Computed values

At the TASK level, oxygen vacancy (V_O) in the vicinity of the SiO2/Si(001) interface (3.1 Å into the amorphous SiO2 from interface 2, at a site bonded to 2 Si) (remark: one site in one model; one charge is only metastable; the carrier is trapped on other atoms nearby; its rebonding leaves an atom further out short of a bond; the defect moves or rebonds away from this site; the same calculation in HSE06 missed its lab check) shows a (+1/0) charge transition level above the Si VBM of -1.49 eV.

According to TASK, interstitial hydrogen near the interfaces of a HfO2/SiO2 bilayer dielectric on Si(001) (1.4 Å into the amorphous SiO2 from interface 1, the upper (001) face of Si against SiO2, bonded to 2 Si at charge +1, bonded to 1 Si at charge -1) (remark: one site in one model; its rebonding leaves an atom further out short of a bond; the same calculation in HSE06 missed its lab check) has a (0/-1) charge transition level above the Si VBM of 0.71 eV.

At the hybrid DFT (HSE06) level, a substitutional As at the Si of a dangling bond backed by two N and one O, close to the interface between a Si4O5N2 overlayer and Si(001) (1.9 Å into the amorphous Si4O5N2 from interface 1) (remark: one site in one model; one charge is only metastable; this method missed its lab check) shows a (0/-1) charge transition level above the Si VBM of 2.15 eV.